Calculated properties

When layered hexagonal (held flat) ZnO with Mg on 66.7% of the cation sites (clamped to the wurtzite phase's (0001) plane at +1% biaxial strain, one quasi-random Mg32Zn16O48 cell) is calculated with HSE06 on r²SCAN+rVV10 geometries (remark: not checked against measurements), the E_VBM − E_VBM(wurtzite film), aligned at the anions is 0.44 eV and the conduction band offset (this phase's CBM minus the wurtzite film's, aligned on the anions) is 0.63 eV.
We ran HSE06 on r²SCAN+rVV10 geometries on layered hexagonal GaN, held flat (lattice-matched in plane to wurtzite (0001), biaxially strained by +1%) (remark: not checked against measurements) and found that its E_VBM − E_VBM(wurtzite film), aligned at the anions is 0.33 eV and its conduction band offset (this phase's CBM minus the wurtzite film's, aligned on the anions) is 0.29 eV.
When La-doped layered hexagonal GaN (33.3% of cation sites, layers held flat) (in-plane lattice fixed to that of wurtzite (0001) at +3% biaxial strain, one Ga₃₂La₁₆N₄₈ special quasirandom structure) is calculated with HSE06 on r²SCAN+rVV10 geometries (remark: not checked against measurements), the E_VBM − E_VBM(wurtzite film), aligned at the anions is 0.20 eV and the conduction band offset (this phase's CBM minus the wurtzite film's, aligned on the anions) is 0.06 eV.